Computed values

crystal  symmetry  functional  result
hexagonal La3Cr2C6  P63/m  DFT-r2SCAN  NN C–C separation 1.37 Å; nearest-neighbour bond length d(Cr–C) 1.85 Å; nearest-neighbour bond length d(La–C) 2.60 Å
tetragonal BaSr3Bi2O  I4mm  r2SCAN+rVV10  energy separation between the two highest valence bands 0.00 eV
Cr3Ir  Pm-3n  DFT-r2SCAN  Cr 3d projected DOS at the Fermi level (states/eV per Cr atom) 0.92; Ir 5d projected DOS at the Fermi level (states/eV per Ir atom) 0.65
BiNbO4  C2  DFT-r2SCAN  zz component of the Bi electric-field-gradient tensor in its principal axis system 42.4 ×10²¹ V/m²; EFG asymmetry parameter η at the Bi site 0.91; magnitude of C_Q(Bi) 433 MHz; highest-frequency Bi NQR line 67.1 MHz; zz component of the Nb electric-field-gradient tensor in its principal axis system -14.7 ×10²¹ V/m²; EFG asymmetry parameter η at the Nb site 0.33